1. ScZrN in P-6m2: r²SCAN B_0 125 GPa
2. Ti2Ga5 in P4/mbm: r²SCAN B_0 104 GPa
3. monoclinic SnGa4O8 in C2/m: r²SCAN B_0 165 GPa
4. tetragonal PbPd2La2 in P4/mbm: r²SCAN B_0 76 GPa
5. Na2Co(CO3)2 in R-3: r²SCAN+rVV10 B_0 86 GPa
6. hexagonal AlTiZr in P63/mmc: r²SCAN B_0 113 GPa
7. monoclinic Ni7Nb2 in C2/m: r²SCAN B_0 236 GPa
8. tetragonal Sc2Sr3O6 in I4/mmm: r²SCAN+rVV10 B_0 116 GPa
9. triclinic PtICl in P-1: r²SCAN+rVV10 B_0 16 GPa
10. tetragonal AgHf2 in I4/mmm: r²SCAN B_0 121 GPa
11. Ba4IrO6 in R-3c: r²SCAN B_0 88 GPa
12. cubic Ti3HfN4 in Pm-3m: r²SCAN B_0 288 GPa
13. triclinic Ta7AgLi8O24 in P1: r²SCAN B_0 75 GPa
14. monoclinic AlAgSeS in Cc: r²SCAN+rVV10 B_0 64 GPa
15. tetragonal Pd9Mn2Nb in P4/mmm: r²SCAN B_0 173 GPa
16. cubic Ni6Pr12Ge in Im-3: r²SCAN B_0 47 GPa
17. tetragonal ReCr4 in I4/m: r²SCAN B_0 172 GPa
18. rhombohedral Bi8Te9 in R-3m: r²SCAN+rVV10 B_0 32 GPa
19. SnTaS2 in P63/mmc: r²SCAN B_0 80 GPa
20. orthorhombic BiPd2Rh in Pmma: r²SCAN+rVV10 B_0 171 GPa
21. In31VN32 in Pm-3m: r²SCAN B_0 187 GPa
22. tetragonal SnNi6Si in P4/mmm: r²SCAN B_0 208 GPa
23. trigonal CdHgS2 in P3m1: r²SCAN+rVV10 B_0 62 GPa
24. orthorhombic AlTiGe in Cmcm: r²SCAN B_0 118 GPa
25. trigonal Mg2BaP2 in P-3m1: r²SCAN B_0 55 GPa
26. tetragonal NbHf4N5 in I4/m: r²SCAN B_0 287 GPa
27. Ga4SiO8 in C2/m: r²SCAN B_0 186 GPa
28. monoclinic RuPS in P21/c: r²SCAN+rVV10 B_0 190 GPa
29. cubic Ti7SiN8 in Fm-3m: GGA-PBEsol B_0 292 GPa
30. ZrTa2Se6 in C2/m: r²SCAN+D4 B_0 36 GPa
31. monoclinic Mo2Sm2C3 in P21/c: r²SCAN B_0 158 GPa
32. tetragonal PdLa2BaO5 in P4/mbm: r²SCAN B_0 123 GPa